Calculated properties

## SnZrS4, (110)-oriented film, roughly 8 Å in thickness, a {100} face of the cubic parent, outermost sulfur substituted with tellurium
HSE06@PBE results
electron affinity: 5.0 eV

## AuPd2Mn3 [Cmmm]
GGA-PBE results
density of states within about 0.2 eV of the Fermi level: 0.564 states/eV per atom
spin polarisation near the Fermi level: -50.00 %
largest spin moment on one atom: 3.869 μB

## sinoite (disilicon dinitride oxide), neutral interstitial Cu (Cu_i), relative to the pure elements, supercell of 30 atoms
GGA-PBEsol results
formation energy: 4.1 eV

## β-gallium(II) sulfide [P63/mmc], 2D sheet, thickness of 2 layers
DFT-LDA results
electron affinity: 4.3 eV

## Si3Sn [P-4m2], with +1.6% equibiaxial strain applied parallel to (001)
GGA-PBE results
lattice constant a: 4.128 Å
lattice constant c: 5.717 Å

## Al5NiCo(010) slab [Cm], 7.0-Å-thick slab
GGA-PBEsol results
density of states within about 0.2 eV of the Fermi level: 0.586 states/eV per atom

## Sn2S2SeTe [Cm], 2D sheet, 1L nanosheet
rVV10 results
remark: doubtful
work function: 5.7 eV

## Co2GaAl2 [P3m1], Cu substituting for Al (6-fold site), 1 in 12
GGA-PBEsol results
density of states within about 0.4 eV of the Fermi level: 0.747 states/eV per atom